interstitial O near the interfaces of HfO₂ over SiO₂ on Si(110), 1.1 Å into the amorphous SiO2 from interface 1, the upper (110) face of Si against SiO2, bonded to 2 Si at charge 0, bonded to 2 Si at charge -2, Fermi level at the VBM of Si, against O2 molecules by r2SCAN meta-GGA (remark: one site in one model; its rebonding leaves an atom further out short of a bond; not checked against measurements) → E_form(q = -1) 0.15 eV, E_form(q = -2) 0.43 eV
a-InGaZnO (In:Ga:Zn = 1:3:6), Zn atom (bonded to 4 O; 3.96 Å from the defect) at an O vacancy holding one H (charge +1; as H on metal; the missing O was bonded to 1 Ga and 2 Zn; nearest metals Zn at 1.8 Å, Ga at 1.8 Å, Ga at 2.8 Å, Zn at 2.9 Å and Zn at 3.4 Å) by HSE06 on r2SCAN geometries (remark: such values missed their lab check; a learned potential made the glass) → ⁶⁷Zn quadrupole coupling constant (C_Q) 46.5 MHz
RuAl (ruthenium aluminide) (No. 221), random distribution of Pt on the Ru sublattice, 11.8 per 100 lattice sites, or 24% of the Ru sites by r2SCAN on PBEsol geometries → electronic density of states at the Fermi energy, N(EF) 0.48 states/(eV atom)
cubic BN (F-43m) with Si on 3.12% of the B sites (2.7×10²¹ cm⁻³), periodic array of neutral dopants, at the undoped r2SCAN lattice, no spin-orbit coupling by HSE06 on r2SCAN geometries (remark: this method missed its lab check) → calculated change in Eg on adding as many electrons to the undoped host in jellium -0.117 eV, electron optical effective mass (undoped host, same electron concentration, jellium background) 0.420 m0, unscreened plasma energy ħω_p of the undoped host at the same electron density in jellium 2.95 eV
amorphous ternary oxide containing indium and zinc in a mole ratio of 2 to 1, O atom (of a hydroxyl; neighbours In at 2.11 Å (which has 5 O), In at 2.28 Å (6 O); H at 0.994 Å; 0.99 Å from the defect) at interstitial H (charge +1; as a hydroxyl; nearest metals Zn at 2.5 Å, In at 2.6 Å, In at 2.6 Å, Zn at 2.7 Å and In at 2.8 Å), 1 eV broadening, energy scale calibrated to ZnO's measured peak by r2SCAN with a full core hole (remark: such values missed their lab check; a learned potential made the glass) → leading-edge position of the O K-edge XAS at σ_abs = 0.25 Mb 532.57 eV, centroid energy of the O K-edge absorption spectrum between 528 and 548 eV 539.20 eV, O K-edge NEXAFS peak position (1st of 2) 534.8 eV, photon energy of O K-edge absorption peak 2 of 2 539.1 eV
CuAu-type In₀.₅Ga₀.₅As, Ir_Ga defect, an ordered alloy, in its lowest form at each charge by DD-r2SCAN (remark: the spin is unsure; not checked against measurements) → relaxation volume ΔV_rel of the 0 charge state -3.0 Å^3, dE_f/dε for biaxial strain in the (001) plane, tension positive, q = 0 -50 meV/%, strain coefficient of the formation energy under uniaxial tensile stress along [100] of the tetragonal cell, charge 0 -25 meV/%
amorphous ternary oxide containing gallium and zinc in a mole ratio of 5 to 1, O atom (bonded to 3 Ga; 3.29 Å from the defect) at an O vacancy with one H 3.9 Å away (charge -1; as H on metal; the missing O was bonded to 2 Ga and 2 Zn; the metals nearest to the vacant site are Ga at 1.4 Å, Ga at 1.7 Å, Ga at 2.1 Å, Ga at 3.0 Å and Ga at 3.6 Å) by r2SCAN meta-GGA (remark: not checked against measurements; a learned potential made the glass; metals trap two of the electrons; without the cell's charged background, about 0.2 eV higher per unit of positive charge; with the core hole its sign may differ) → O 1s binding energy shift without final-state effects, relative to the O average in the defect-free film 0.50 eV, ΔEB(O 1s, initial state) with respect to the same site in the defect-free cell 0.33 eV
amorphous ternary oxide containing indium and gallium in a mole ratio of 2 to 1, O atom (bonded to 3 In and 1 Ga; 3.14 Å from the defect) at interstitial H (charge +1; as a hydroxyl; nearest metals In at 2.4 Å, In at 2.4 Å, In at 2.7 Å, Ga at 2.7 Å and Ga at 2.9 Å) by LAK on r2SCAN geometries (remark: such values missed their lab check; a learned potential made the glass) → NQCC C_Q for ¹⁷O -1.87 MHz
monoclinic hafnia (No. 14), (La_Hf + F_O) complex, charge +1, spin 1/2, on the O site with 3 Hf at a mean 2.08 Å, about C1 symmetry, nucleus: Hf with 7 O at 2.03 to 2.23 Å, 3.11 Å from the atom with the most spin by DD-PBE0 on HSE06 geometries (remark: the isotropic part lacks core polarization) → ¹⁷⁷Hf Fermi contact hyperfine interaction -7.26 MHz, ¹⁷⁷Hf anisotropic hyperfine parameter b (A∥ = a + 2b) -0.33 MHz
rock-salt TaC (Fm-3m) by r2SCAN + spin-orbit coupling + Boltzmann transport (remark: the same calculation in r2SCAN missed its lab check; the phonons aren't converged) → phonon-limited electrical resistivity at 295 K 22.2 μΩ cm, phonon-limited electrical resistivity at 373 K 28.6 μΩ cm
a-InGaZnO (In:Ga:Zn = 1:4:1), Ga atom (bonded to 4 O; 3.47 Å from the defect) at an O vacancy (charge +2; the missing O was bonded to 3 Ga; nearest metals Ga at 2.4 Å, Ga at 2.7 Å, Ga at 2.9 Å, Ga at 3.3 Å and Ga at 3.5 Å) by r2SCAN meta-GGA (remark: such values missed their lab check; a learned potential made the glass) → quadrupole interaction constant C_Q of the ⁷¹Ga nucleus 13.1 MHz, EFG asymmetry parameter η 0.87
F at the coincidence interface of Ir(111) with N-terminated WC-type TaN(0001), substituting on the most open Ir site, one solute atom per 1.02 nm², matched at 16:13 surface cells, rotated by 13.9°, TaN strained by 2.7% and 2.7% by r2SCAN meta-GGA (remark: not checked against measurements; an idealized interface, with no sites tried inside the TaN; the solute relaxes over 1 Å off that site) → ΔE_seg (bulk Ir substitutional reference, negative = exothermic segregation) -3.33 eV
reactant adduct in the vapor-phase protolysis step BBr₂NH₂ + NH₃ → BBr(NH₂)₂ + HBr, singlet by PW6B95-D3(BJ)//ωB97X-D3(BJ) (remark: not checked against measurements) → enthalpy relative to the separated reactants at 298 K -37.5 kJ mol⁻¹
cubic boron arsenide, Mn_B defect, in its lowest form at each charge by HSE06 hybrid DFT (remark: not checked against measurements) → relaxation volume ΔV_rel of the 0 charge state 17.0 Å^3, (dE_f/dε_∥)_min over orientations, (001) biaxial strain, tension positive, q = 0 -274 meV/%, (dE_f/dε_∥)_max over orientations, (001) biaxial strain, tension positive, q = 0 -215 meV/%, strain derivative of the defect formation energy for uniaxial stress along [110] (tensile strain positive), charge state 0, minimum over defect orientations -156 meV/%, highest slope of formation energy vs. tensile strain among defect orientations, uniaxial stress along [110], charge 0 -69 meV/%
aqueous [Rh(C2H3O2)(H2O)5]²⁺, octahedral, singlet, ligand bound by 1 carboxyl O; ligand, in any protonation state: acetate by ωB97M-V/SMD//B3LYP-D4 with 12 explicit outer waters → total charge on the outer waters from IAO population analysis 0.69 e
alpha-aluminum oxide (No. 167), Agᵢ defect, charge 0, spin 1/2, about C3 symmetry, nucleus: O with 4 Al at 1.92 to 2.11 Å and 1 Ag at 2.27 Å, 4.03 Å from the atom with the most spin, mean of 3 alike by HSE06 hybrid DFT (remark: this charge is never the stable one) → ¹⁷O Fermi contact term -4.75 MHz, anisotropic ¹⁷O hyperfine coupling constant b (A∥ = a + 2b) -1.12 MHz, ¹⁷O NQCC 1.96 MHz, EFG asymmetry parameter η 0.53, net unpaired spin inside the atomic Voronoi polyhedron 0.005 electrons, Np↑ − Np↓ in the atom's PAW sphere 0.002 electrons